crystal & symmetry & case & theory & remark & result & expt. \\
\hline
MgZnIn4Se8 & R3m & - & PET-OMat-S (machine-learned potential) & - & elastic constant C44 10.41 GPa; Poisson's ratio (Hill average) 0.380; longitudinal speed of sound in a polycrystal 3.559 km/s; transverse speed of sound in a polycrystal 1.566 km/s; elastic Debye temperature 176.5 K & - \\
WIr$_2$Co & I4/mmm & udud magnetic order & MS1 & doubtful & energy relative to the parallel start 154.4 meV per Co atom & - \\
BaVO$_2$H & P4/mmm & - & DFT (PBEsol) & - & calculated band gap 0.00 eV & - \\
Sr2MoCdO6 & No. 225 & - & DFT (PBEsol) & - & Poisson's ratio (Hill average) 0.385; longitudinal speed of sound in a polycrystal 5.589 km/s; transverse speed of sound in a polycrystal 2.414 km/s; elastic Debye temperature 339.4 K & - \\
LaNi$_2$O$_4$ & I4$_1$/a & - & DFT (PBEsol) & - & net magnetic moment 0.14 μB per atom & - \\
Co$_3$Al$_2$ & P4/mmm & +1.5% isotropic strain within the (001) plane & DFT (PBEsol) & - & lattice constant a 2.842 Å; lattice constant c 13.91 Å; density 6.819 g/cm³; mean distance to the nearest neighbour 2.439 Å; shortest distance from Al to its first shell of neighbours 2.449 Å; longest distance from Al to its first shell of neighbours 2.457 Å & - \\
C$_{14}$H$_{12}$N$_2$Te$_4$ & P$\bar{1}$ & P = 2 GPa & DFT (LDA) & - & density of states within about 0.4 eV of the Fermi level 0.096 states/eV per atom & - \\
TiRhCoGa & F-43m & - & EV93 & not the ground state & density of states within about 0.2 eV of the Fermi level 0.396 states/eV per atom; mean Fermi velocity 3.166 10⁵ m/s; spin polarisation near the Fermi level 91.03 %; largest spin moment on one atom 0.983 μB & - \\
BaLaFeNbO$_6$ & I$\bar{4}$ & - & SCAN+rVV10 & - & density of states within about 0.2 eV of the Fermi level 0.304 states/eV per atom; spin polarisation near the Fermi level -100 %; largest spin moment on one atom 3.767 μB & - \\
Hf3SiC & Cmcm & -1.6% biaxial strain in the (001) plane & DFT (r2SCAN) & - & longest distance from Hf to its first shell of neighbours 2.266 Å; strain normal to the (001) plane 1.043 % & - \\
C10H14O4Pt & P-1 & at 4 GPa & HSE06+D3(BJ) & doubtful & mean electron effective mass 2.14 electron masses & - \\
TlSbF$_8$ & Amm2 & - & DFT (PBEsol) & - & onset of strong absorption (10 per μm) 3.804 eV; reflectance at 589 nm 9.658 %; refractive index at 589 nm 1.890; extinction coefficient at 589 nm 0.126; refractive index at 193 nm 1.258; extinction coefficient at 193 nm 0.570 & - \\
BiTe & Fm$\bar{3}$m & -1.5% isotropic strain within the (001) plane & WC & - & calculated band gap 0.00 eV & - \\
Cu2Cr3SbSe8 & R-3m & spins 120° order & DFT (PBEsol) & - & net magnetic moment 0.00 μB per atom & - \\
Mg$_2$Pb & Fm$\bar{3}$m & - & DFT (LDA) & - & lowest optical phonon at the zone centre (negative if imaginary) 176.3 cm⁻¹ & - \\
MgY$_2$Ag & Amm2 & - & DFT (r2SCAN) & - & density of states within about 0.2 eV of the Fermi level 1.241 states/eV per atom; mean Fermi velocity 2.507 10⁵ m/s; energy relative to the P4/mmm structure 93.78 meV/atom & - \\
Co$_2$AlSi & Fm$\bar{3}$m & ferromagnetic & DFT (LDA) & - & density of states within about 0.4 eV of the Fermi level 0.602 states/eV per atom; spin polarisation near the Fermi level 2.97 %; largest spin moment on one atom 0.441 μB & - \\
ZnO & P3m1 & -2.4% strain applied along the [11$\bar{2}$0] axis & hybrid DFT (HSE06) & - & calculated smallest direct gap 2.377 eV; median energy of the optical transitions 10.18 eV & unstrained ZnO (wurtzite, P63mc): band gap = 3.2 eV \\
SrPdSn$_2$ & Cmcm & - & DFT (r2SCAN) & - & volume 26.3 Å³ per atom & - \\
GaAl$_6$NP$_6$ & Cm & - & DFT (PBEsol) & - & calculated smallest direct gap 1.009 eV & - \\
LaAgSeSO$_8$ & P3m1 & -1.2% isotropic strain within the (0001) plane & hybrid DFT (HSE06) & - & strain normal to the (0001) plane 1.147 % & - \\
Mg$_2$TiVIr$_2$Zn$_2$ & P$\bar{4}$m2 & - & SOGGA & - & volume 14.4 Å³ per atom & - \\
Ba$_2$PtO$_2$F$_2$ & I4/mmm & -3.6% isotropic strain within the (110) plane & DFT (r2SCAN) & - & density of states within about 0.2 eV of the Fermi level 0.348 states/eV per atom; mean in-plane stress, positive in tension -5.742 GPa & - \\
ordered Sn$_{0.5}$Ge$_{0.5}$C$_5$ & P3m1 & - & DFT (PBEsol) & - & density of states within about 0.4 eV of the Fermi level 0.135 states/eV per atom & - \\
MgHg3S4 & R3m & +2% uniaxial strain along [1-100] & MACE-MPA-0 (machine-learned potential) & - & energy relative to the unstrained cell 1.468 meV/atom; uniaxial stress, positive in tension 0.924 GPa & - \\
PtPd5 & C2/m & - & DFT (r2SCAN) & - & lattice constant a 4.794 Å; lattice constant b 8.312 Å; lattice constant c 4.789 Å; density 13.40 g/cm³; mean distance to the nearest neighbour 2.759 Å; β of the conventional cell 109.3 ° & - \\
CHCl$_3$ & P6$_3$ & P = 3 GPa & HSE06+D3 & - & lattice constant a 5.714 Å; lattice constant c 6.201 Å; density 2.261 g/cm³; mean distance to the nearest neighbour 1.480 Å & - \\
Ni$_7$Sn & Fm$\bar{3}$m & - & SOGGA & - & net magnetic moment 0.32 μB per atom & - \\
PtCu & C2 & - & DFT (PBEsol) & - & formation energy -0.11 eV per atom & - \\
Rb$_2$I$_3$BrF$_2$ & Amm2 & Amm2 configuration, 0% heteroatomic pairs & PET-MAD-S 1.6+D3(BJ) (machine-learned potential) & doubtful & highest zone-centre vibration of the computed cell 305.6 cm⁻¹; energy relative to the I4mm order 17.54 meV/atom & - \\
BaHfPd$_2$Sb$_2$ & P$\bar{3}$m1 & - & MACE-MPA-0 (machine-learned potential) & without LO-TO splitting & highest zone-center phonon frequency 148 cm⁻¹ & - \\
WMo$_3$VC$_5$ & Amm2 & +2% strain applied along the [001] axis & CHGNet 0.3.0 (machine-learned potential) & - & energy relative to the unstrained cell 3.326 meV/atom; uniaxial stress, positive in tension 5.156 GPa & - \\